Calculated properties

Task: estimate the r²SCAN result for In$_{4}$BP$_{5}$ in Cm ((001) in-plane biaxial strain of +1%).
Answer: direction-averaged hole mass m$_{h}$ (harmonic mean) 0.169 m_e, elastic strain energy 1.697 meV/atom and ⟨σ$_{∥}$⟩ (tension positive) 1.280 GPa

Q: What does GGA-PBEsol give for V$_{2}$InC in P6$_{3}$/mmc (+3% [1$\bar{1}$00] uniaxial strain)?
A: The ⟨ε$_{⊥}$⟩ is -0.660 %.

Q: What does GGA-PBEsol give for W$_{3}$Ag in Cmmm (under 1.5 GPa)?
A: The lattice constant a is 3.181 Å, the unit-cell edge length b is 4.377 Å, the unit cell dimension c is 9.093 Å, the mass per unit volume is 17.30 g/cm3, the mean NN distance is 2.705 Å and the minimum first-shell coordination distance d$_{min}$ of W is 2.705 Å.

Task: estimate the AM05 result for NbMo2 in I4/mmm.
Answer: theoretical band gap E$_{g}$ 0.00 eV

Q: What does GFN1-xTB (tight binding) give for SnSi3 in R3m?
A: The V/N is 24.1 Å3/atom.

Task: estimate the GGA-PBEsol result for Cu$_{2}$S in I4$_{1}$/amd ((001) in-plane biaxial strain of +1.5%).
Answer: lattice constant a 6.957 Å, unit cell dimension c 3.716 Å, mass per unit volume 5.877 g/cm3, mean NN distance 2.229 Å, minimum first-shell coordination distance d$_{min}$ of S 2.229 Å and distance from S to its farthest first-shell neighbor 2.229 Å
When unstrained Cu2S (orthorhombic) is measured, the density is 5.6 g/cm³ (298 K).

Task: estimate the PBE+U result for NaAgFeO$_{2}$ in Cmc2$_{1}$.
Answer: largest local spin magnetic moment μ$_{spin}$ 3.760 Bohr magnetons

Task: estimate the PW91 result for Ti$_{2}$Nb$_{4}$C$_{3}$ in P$\bar{3}$m1 (remark: doubtful: it includes the strain energy of another functional's geometry).
Answer: formation enthalpy -0.60 eV/atom